{"compound": "gas-phase reaction Ti(nBu)(NMe2)3 → Ti(NMe2)3 + nBu", "method": "a collision-limit estimate on ωB97M-V//PBE0-D3(BJ)", "remark": "not checked against measurements", "upper limit of log10 k∞ (k∞ in s⁻¹) at 200 °C": -7.0, "upper limit of log10 k∞ (k∞ in s⁻¹) at 300 °C": -2.2, "upper limit of log10 k∞ (k∞ in s⁻¹) at 400 °C": 1.1}
{"compound": "gas-phase reaction In(NMe2)(OiPr)2 → In(OiPr)2 + NMe2", "method": "a collision-limit estimate on r2SCAN-D4//PBE0-D3(BJ)", "remark": "not checked against measurements", "upper limit of log10 k∞ (k∞ in s⁻¹) at 200 °C": -1.4, "upper limit of log10 k∞ (k∞ in s⁻¹) at 300 °C": 2.2, "upper limit of log10 k∞ (k∞ in s⁻¹) at 400 °C": 4.7}
{"compound": "gas-phase reaction SiCl2(NCMe) → SiCl2 + MeCN", "system": "NCMe: acetonitrile", "method": "a collision-limit estimate on CCSD(T)//PBE0-D3(BJ)", "remark": "not checked against measurements; at the collision or kT/h limit", "upper limit of log10 k∞ (k∞ in s⁻¹) at 200 °C": 13.0, "upper limit of log10 k∞ (k∞ in s⁻¹) at 300 °C": 13.1}
{"compound": "gas-phase reaction Sn(CH2Ph)Cl3 → SnCl3 + CH2Ph", "method": "a collision-limit estimate on ωB97M-V//PBE0-D3(BJ)", "remark": "not checked against measurements", "upper limit of log10 k∞ (k∞ in s⁻¹) at 200 °C": -6.3, "upper limit of log10 k∞ (k∞ in s⁻¹) at 300 °C": -1.7, "upper limit of log10 k∞ (k∞ in s⁻¹) at 400 °C": 1.5}
{"compound": "gas-phase reaction ZrEt(NMe2)3 → ZrEt(NMe2)2 + NMe2", "method": "a collision-limit estimate on CCSD(T)//PBE0-D3(BJ)", "remark": "not checked against measurements", "upper limit of log10 k∞ (k∞ in s⁻¹) at 200 °C": -22.7, "upper limit of log10 k∞ (k∞ in s⁻¹) at 300 °C": -15.3, "upper limit of log10 k∞ (k∞ in s⁻¹) at 400 °C": -10.1}
{"compound": "the gas-phase reaction BH2(OEt) → BH(OEt) + H", "method": "a collision-limit estimate on r2SCAN-D4//PBE0-D3(BJ)", "remark": "not checked against measurements", "upper limit of log10 k∞ (k∞ in s⁻¹) at 200 °C": -28.9, "upper limit of log10 k∞ (k∞ in s⁻¹) at 300 °C": -20.9, "upper limit of log10 k∞ (k∞ in s⁻¹) at 400 °C": -15.2}
{"compound": "gas-phase reaction Fe(CO)4(PEt3) → Fe(CO)4 + PEt3", "method": "a collision-limit estimate on CCSD(T)//PBE0-D3(BJ)", "remark": "not checked against measurements; a ground state's spin is unsure; a large T1 diagnostic", "upper limit of log10 k∞ (k∞ in s⁻¹) at 200 °C": -6.4, "upper limit of log10 k∞ (k∞ in s⁻¹) at 300 °C": -1.6, "upper limit of log10 k∞ (k∞ in s⁻¹) at 400 °C": 1.8}
{"compound": "gas-phase reaction AlH2(OSiMe3) → AlH2 + OSiMe3", "method": "a collision-limit estimate on r2SCAN-D4//PBE0-D3(BJ)", "remark": "not checked against measurements", "upper limit of log10 k∞ (k∞ in s⁻¹) at 200 °C": -41.3, "upper limit of log10 k∞ (k∞ in s⁻¹) at 300 °C": -30.9, "upper limit of log10 k∞ (k∞ in s⁻¹) at 400 °C": -23.7}
{"compound": "the gas-phase reaction YBr2 → YBr + Br", "method": "a collision-limit estimate on PBE0-D3(BJ)", "remark": "not checked against measurements", "upper limit of log10 k∞ (k∞ in s⁻¹) at 200 °C": -32.6, "upper limit of log10 k∞ (k∞ in s⁻¹) at 300 °C": -24.3, "upper limit of log10 k∞ (k∞ in s⁻¹) at 400 °C": -18.5}
{"compound": "gas-phase reaction GeCl3(OCH2CF3) → GeCl3 + OCH2CF3", "method": "a collision-limit estimate on PBE0-D3(BJ)", "remark": "not checked against measurements", "upper limit of log10 k∞ (k∞ in s⁻¹) at 200 °C": -16.6, "upper limit of log10 k∞ (k∞ in s⁻¹) at 300 °C": -10.2, "upper limit of log10 k∞ (k∞ in s⁻¹) at 400 °C": -5.6}
{"compound": "gas-phase reaction TiBr4 → TiBr3 + Br", "method": "a collision-limit estimate on CCSD(T)//PBE0-D3(BJ)", "remark": "not checked against measurements", "upper limit of log10 k∞ (k∞ in s⁻¹) at 200 °C": -17.3, "upper limit of log10 k∞ (k∞ in s⁻¹) at 300 °C": -11.2, "upper limit of log10 k∞ (k∞ in s⁻¹) at 400 °C": -7.0}
{"compound": "gas-phase reaction TaCl3 → TaCl2 + Cl", "method": "a collision-limit estimate on PBE0-D3(BJ)", "remark": "not checked against measurements; a ground state's spin is unsure", "upper limit of log10 k∞ (k∞ in s⁻¹) at 200 °C": -33.6, "upper limit of log10 k∞ (k∞ in s⁻¹) at 300 °C": -24.8, "upper limit of log10 k∞ (k∞ in s⁻¹) at 400 °C": -18.7}